compound & symmetry & system & theory & remark & top zone-centre optical mode [1/cm] \\
\hline
iron vanadium niobium oxide (FeV2NbO8) & C2/m, monoclinic & - & PET-OMat-S (machine-learned potential) & not the ground state; without LO-TO splitting & 781 \\
platinum dialuminide & I4/mmm, tetragonal & - & DFT (PBE) & without LO-TO splitting & 424 \\
ZnVAsO6 & Cm, monoclinic & - & PET-OMat-S (machine-learned potential) & without LO-TO splitting & 932 \\
InTe & Fm-3m & - & PBE+D3(BJ) & without LO-TO splitting & 91 \\
B3N2As & Cm & - & GFN1-xTB (tight binding) & without LO-TO splitting & 1123 \\
ordered Mg0.5Zn0.5Se & R3m, rhombohedral & uniaxial [0001] strain of +3% & DFT (PBEsol) & without LO-TO splitting & 284 \\
cerium titanium oxide (Ce3TiO8) & C2/m, monoclinic & - & MACE-MPA-0+D3(BJ) (machine-learned potential) & without LO-TO splitting & 571 \\
MgAlCH & P4/mmm, tetragonal & uniaxial [110] strain of +1.5% & SevenNet-0 (machine-learned potential) & without LO-TO splitting & 1147 \\